Calculated properties

diffusion of the O self-interstitial along the (110) twin boundary in monoclinic ZrO2, q = 0 by DD-PBE0 (remark: the same calculation in r2SCAN missed its lab check) -> migration barrier (along [001]) 1.63 eV, migration barrier (in the plane, perpendicular to [001]) 1.85 eV, migration barrier in the easiest direction minus the bulk's 0.40 eV, migration barrier in the easiest direction minus the bulk's, plus the segregation energy -0.01 eV
Cl in place of Ni at the NiAl(110)/AlN(0001̄) (wurtzite, N-terminated) coincidence interface, A = 0.93 nm² per solute, coincidence lattice of 8:11 surface meshes, azimuthal rotation 12.4°, AlN strained by 3.7% and -2.7% by r²SCAN (remark: not checked against measurements; an idealized interface, with no sites tried inside the AlN; the solute relaxes over 1 Å off that site) -> segregation energy from a substitutional site in bulk NiAl (negative if bound) (most stable site) -3.60 eV
amorphous Ga₂O₃, O atom (bonded to 3 Ga at 1.88 to 2.01 Å), no defects, quench #7 by r²SCAN (remark: such values missed their lab check; a learned potential made the glass) -> quadrupole coupling C_Q of ¹⁷O 4.84 MHz, field-gradient asymmetry η 0.73
amorphous phase of In-Ga-Zn-O with 1:1:4 cation stoichiometry, O atom (of a hydroxyl; neighbours Ga at 1.87 Å (which has 4 O), Ga at 1.94 Å (5 O); H at 0.990 Å; 0.99 Å from the defect) at interstitial H (charge +1; as a hydroxyl; nearest metals Zn at 2.3 Å, Ga at 2.4 Å, Zn at 2.5 Å, Ga at 2.6 Å and Zn at 3.1 Å) by r²SCAN (remark: such values missed their lab check; a learned potential made the glass; includes a lasting rearrangement of the glass) -> quadrupole coupling C_Q of ¹⁷O 7.39 MHz, field-gradient asymmetry η 0.59
chlorine incorporated in place of oxygen in an amorphous In-Zn-O network (In-to-Zn ratio of 1 to 3), first shell of the O site before the defect is introduced: Zn at 2.02 Å, In at 2.11, 2.11 and 2.45 Å by HSE06 (remark: a learned potential made the glass; not checked against measurements; one site in one model) -> reaction energy of filling the O vacancy (negative if favourable) (from ½Cl2, charge +2 when empty and +1 when filled, Fermi level at the conduction band minimum) -0.69 eV
zinc-blende CdTe [F-43m], Cl on Te's site, charge +1, atom: Te with 4 Cd at 2.80 to 2.87 Å, 4.6 Å from the defect by r²SCAN -> Bader charge of Te (ground state) -0.59 e, change in the Bader charge of Te (from the perfect crystal) 0.01 e
a shorted capacitor of wurtzite Al0.75Y0.25N (0001) between Ta-ended TaC(111) electrodes, 8 cation planes thick, ordered alloy with zigzag chains of the rarer cation, rock-salt TaC strained to fit the film, abrupt single-domain model by r²SCAN+rVV10 (remark: not checked against measurements; the electrode is strained by up to 6.2%) -> out-of-plane zero-field polarization of the structure in the film's middle (counted from the layered hexagonal structure) 115.3 μC/cm², electric displacement field in the film's middle 116.1 μC/cm², out-of-plane strain in the film's middle (relative to the bulk at the same in-plane lattice) -0.1 %
gaseous SeCl(NEt2), name: chloro(diethylamido)selenium by ωB97X-D3(BJ) -> Se-Cl distance 2.209 Å, Se-N distance 1.780 Å, Cl-Se-N angle 102 degrees
the gas-phase dissociative ionization e⁻ + BBr3(NHMe2) → BBr2(NHMe2)⁺ + Br + 2 e⁻ by r²SCAN-D4//ωB97X-D3(BJ) (remark: not checked against measurements) -> thermochemical threshold energy at 0 K 9.43 eV
NiCp2 adsorbed on bare RuAl(110), coverage 1.00 per nm², intact by vdW-DF2 (remark: partly dissociated, with a bond stretched by over 18%) -> shortest bond from adsorbate Ni to surface Al 2.43 Å
cubic platinum [No. 225], substitutional La on the Pt site at the maximum of the generalized stacking fault energy (GSFE) curve for 1/6[112̄] slip on the (111) plane by r²SCAN (remark: not checked against measurements) -> segregation energy (on the site nearest the fault plane, negative if bound) -0.540 eV, change in the fault energy per 1% of sites (estimated for a dilute random solution) -32.3 mJ/m²
oxygen on the nitrogen site near the SiO₂/Si₃N₄ interface, distance to interface 2 = 0.5 Å, in a-Si₃N₄, Si coordination number 3 by HSE06 (remark: one site in one model; this method missed its lab check) -> effective correlation energy U (charge 0) 0.47 eV
zincite (zinc(II) oxide), Fe-on-Zn substitution, total spin moment of 5 μB in the +1 charge state and 4 μB in the 0 charge state by HSE06 (remark: such values missed their lab check) -> relaxation energy (charge +1, from the geometry of charge 0) 0.95 eV, Huang Rhys factor (charge +1, from the geometry of charge 0) 16, effective phonon energy (charge +1, along the +1/0 configuration coordinate) 59 meV, effective phonon energy (charge 0, along the +1/0 configuration coordinate) 53 meV, emission width at 0 K (hole capture at charge 0) 0.55 eV
amorphous indium gallium oxide with an atomic In:Ga ratio of 1:1, In atom (bonded to 6 O; 3.31 Å from the defect) at an O vacancy holding one H (charge +1; as H on metal; the missing O was bonded to 2 In and 1 Ga; nearest metals Ga at 1.7 Å, In at 2.2 Å, In at 2.3 Å, In at 3.6 Å and In at 3.7 Å) by r²SCAN (remark: not checked against measurements; a learned potential made the glass; without the cell's charged background, about 0.2 eV higher per unit of positive charge; with the core hole its sign may differ) -> initial-state In 1s binding-energy shift (relative to its element's mean in the defect-free film) 0.19 eV, initial-state In 1s binding-energy shift (relative to the same atom without the defect) -0.02 eV
β-Si3N4(0001) with 6.0 NH2 and 6.0 NH per nm², etch step (*N)SiF3 + COF2(g) → *N(COF) + SiF4(g) (COF2 breaking the last Si-N back bond; once the site has reacted with 2 HF; the site also has a dative bond), 1.50 nm² cell by HSE06-D3(BJ)//r²SCAN+rVV10 with a ωB97M-V cluster correction (remark: not checked against measurements; other bonds change too; the reference surface relaxed to a lower form) -> reaction energy (from the separated reactants to the separated products) -0.96 eV
intermediate of the gas-phase ligand exchange Pt(CH3)2(cod) + AlH(CH3)2 → PtH(CH3)(cod) + Al(CH3)3, singlet, with both the old and the new bonds; cod: 1,5-cyclooctadiene by ωB97X-D3(BJ) -> Al-C distance (bond that the reaction forms) 2.11 Å, Al-C Mayer bond order (bond that the reaction forms) 0.61
amorphous WO3, one H2 molecule, at one cell's bottleneck, centred 3.05 Å from the nearest atom of the undisturbed glass, closest contact H to O 3.07 Å by r²SCAN+rVV10 (remark: not checked against measurements; a learned potential made the glass; its cells are open ones, with large voids; a lower path may be missing; a structure isn't fully relaxed; the top is approximate, as no saddle converged) -> barrier to diffusion (highest point of the easiest path through the glass, relative to the lowest site) 0.07 eV
amorphous In-Ga-Zn oxide (In:Ga:Zn = 2:1:1), Ga atom (with a share of the trapped electrons; neighbours O at 1.85, 1.90 and 1.90 Å; nearest metal Ga at 2.43 Å; 1.11 Å from the defect) at an O vacancy (charge 0; the missing O was bonded to 1 In and 2 Ga; nearest metals Ga at 1.1 Å, Ga at 1.7 Å, In at 2.6 Å, In at 3.0 Å and Zn at 3.3 Å) by HSE06 ΔSCF on r²SCAN geometries (remark: not checked against measurements; a learned potential made the glass) -> core-level Ga 2p binding-energy shift (relative to its element's mean in the defect-free film) -0.56 eV
bare (110)-oriented copper surface, ordered monolayer of the carboxylic acid C7H6O2 (R-COOH → RCOO* + ½ H2, R = phenyl), grafting density 4.46 molecules/nm², 2 per simulation cell by rev-vdW-DF2 (remark: not checked against measurements) -> work function of the uncoated surface 4.73 eV
aqueous oxidation of the Si-P bond of SiH2(OH)-PH2 (a cluster model of phosphorus-doped silicon) by H2O2 with HF, +3 explicit H2O, [preassociated etchant] = 1 M, stepwise oxidation by ωB97M-V/SMD//B3LYP-D4 (remark: this method missed its lab check) -> electronic energy of the reactant complex relative to the separated reactants -26.9 kJ/mol, electronic energy of the first transition state relative to the separated reactants (Si-O forms and 2 H transfers) 14.9 kJ/mol, electronic energy of the intermediate relative to the separated reactants (adduct) 0.7 kJ/mol, electronic energy of the second transition state relative to the separated reactants (P-O forms, Si-P breaks, O-O breaks and 3 H transfers) 52.5 kJ/mol, electronic energy of the product complex relative to the separated reactants -470.1 kJ/mol
the reaction CH3OH* + O* → CH3O* + OH* on Ru(0001) precovered with 5.9 O per nm², 1.02 nm² cell by rev-vdW-DF2 (remark: not checked against measurements) -> reaction energy (each species adsorbed separately) 0.30 eV
SiH₂I₂ on the Si-terminated CoSi₂(111) surface bearing 0.7 1,4-diisopropyl-1,4-diazabutadiene ligands per nm², 1.49 nm² cell, iPr-dad: 1,4-diisopropyl-1,4-diazabutadiene by rev-vdW-DF2 (remark: this method missed its lab check on clean surfaces) -> adsorption energy (negative if bound) -0.66 eV
Si(100)-(2×1):Cl with one Cl on each dimer atom, etch step (*Ge)2(*GeCl)SiCl + Cl(g) → (*Ge)(*GeCl)SiCl2 + *Ge• (Cl• breaking the Si-Ge back bond, from the Si side; Ge in place of three of the site's Si neighbours), A = 1.18 nm² per surface cell by rev-vdW-DF2//r²SCAN+rVV10 (remark: r2SCAN+rVV10 missed its lab check on barriers; a structure isn't fully relaxed; its electronic state is in doubt; semilocal DFT tends to lower or remove radicals' barriers; the saddle covers only part of the step; the saddle may be that of another motion) -> activation barrier (from an intermediate) 0.24 eV
Ni2Al3 [P-3m1], Ar trapped at a vacancy of Ni, Ar next to 6 Al and 1 Ni, host Al displaced off the lattice sites, including the vacancy's formation, Ar taken from Ar gas, removed Ni referred to the pure element by r²SCAN+rVV10 on rescaled r²SCAN geometries (remark: not checked against measurements) -> solution energy (without zero-point energy) 7.30 eV, solution energy (with zero-point energy from r2SCAN) 7.33 eV